First-principles data

rev-vdW-DF2//r²SCAN+rVV10 predicts that the etch step (*Si)2SiBr2 → the surface without it + SiBr2(g) (SiBr2 leaving; once the site has reacted with 1 Br2) on Si(100)-(2×1), with one Br on each dimer atom (1.18 nm² cell) (remark: r2SCAN+rVV10 missed its lab check on desorption; includes the strain of a crowded layer; one ligand starts as a bridge to another atom) has an overall reaction energy to the desorbed products of 0.41 eV. optB88-vdW//rev-vdW-DF2 gives splitting of chemisorbed CH₃C into adsorbed CH₂C and a hydrogen adatom on Si-terminated MoSi₂(112) with the tetragonal structure (remark: not checked against measurements; the surface itself rearranges) a reaction energy relative to isolated adsorbed species, without coadsorbate interactions of 0.14 eV.